Computed values

With r2SCAN+rVV10, we obtain for ordered TlI0.5Br0.5 in Pmma an electron effective mass for density of states calculations of 0.70 m0, an electron effective mass in the lightest direction of 0.29 m0, a maximum directional electron effective mass of 0.87 m0, an interband spacing to the next-higher band at the electron band edge of 0.53 eV, a DOS effective mass md* for holes of 1.77 m0 and a minimum eigenvalue of the hole effective-mass tensor of 0.34 m0.
Calculations on CsRb2LuF6 in P21 with r2SCAN meta-GGA yield an atomic volume of 21.1 A^3/atom.
Calculations on Mg2SnSiP4 in I-4 with r2SCAN meta-GGA yield an atomic volume of 22.9 A^3/atom.
As measured, As2O3 (P21/c) has a formation enthalpy of -313 kcal/mol for As4O6 (monoclinic, 298 K). With HSE06+D3, we obtain for claudetite II (As2O3) in P21/c a formation energy of -1.19 eV atom⁻¹.
With a learned potential, quasi-harmonic to first order, on a structure that the potential relaxed and DFT didn't, we obtain for YZr3P4 in Pm-3m a mean linear thermal expansivity at 300 K calculated with a machine-learned force field (MLFF) of 8.3 ×10⁻⁶ K⁻¹, a MLIP-predicted mean CLTE, 300 K to 1000 K of 9.0 ×10⁻⁶ K⁻¹, a Grüneisen γ (300 K, ML potential) of 1.70, a thermal pressure coefficient αK_T at 300 K (MLIP) of 3.28 MPa/K, a MLIP-predicted coefficient of thermal expansion αa at 300 K of 8.3 ×10⁻⁶ K⁻¹ and a MLIP-predicted axial thermal expansion coefficient αb at 300 K of 8.3 ×10⁻⁶ K⁻¹.
With r2SCAN+rVV10, we obtain for K2TiS3 in C2/c a theoretical electronic band gap of 1.43 eV.
With r2SCAN meta-GGA, we obtain for Y2MgRu2 in Immm (remark: the magnetic order is undecided) a site magnetic moment (max.) of 0.42 μ_B, a magnetic polarization J of 0.00 T, an unsigned degree of spin polarisation at EF of 0.0 % and an energy by which FM order is favored over the best competing order of -3 meV per magnetic atom.
With r2SCAN+rVV10, we obtain for Na4SnSb3 in Fmm2 a magnetic moment per atom of 0.00 μB per atom.
With a learned potential, harmonic, on a structure that the potential relaxed and DFT didn't, we obtain for CaAl in Pm-3m a lowest zone-center optical phonon frequency (MLIP, imaginary shown as negative) of 235 cm⁻¹, an ω_max(Γ) (MLIP, no LO-TO splitting) of 235 cm⁻¹, a lowest vibrational wavenumber among modes that double the unit cell (machine-learned force field, negative when imaginary) of 44 cm⁻¹, a frequency of the most unstable phonon mode with a machine-learned interatomic potential (negative, or 0 if all modes are stable) of 0 cm⁻¹, a highest phonon frequency from a machine-learned interatomic potential of 250 cm⁻¹ and a ⟨ωph⟩ (ML potential) of 168 cm⁻¹.
Calculations on Tl2SeO3 in P-3 with r2SCAN+rVV10 yield an electron effective mass for density of states calculations of 2.53 m0, an electron effective mass in the lightest direction of 0.59 m0, a maximum directional electron effective mass of 0.95 m0, an interband spacing to the next-higher band at the electron band edge of 0.76 eV, a DOS effective mass md* for holes of 0.96 m0 and a minimum eigenvalue of the hole effective-mass tensor of 0.33 m0.
With r2SCAN+rVV10, we obtain for Ag2SbTe3 in P-3m1 an average 700–1350 nm optical absorption per particle volume for a small spherical nanoparticle in water of 4.5 μm² per μm³ and an average 400–700 nm optical absorption per particle volume for a small spherical nanoparticle in water of 9.2 μm² per μm³.
With r2SCAN+rVV10, we obtain for NaI3Br3 in P1 a formation energy of -0.54 eV atom⁻¹.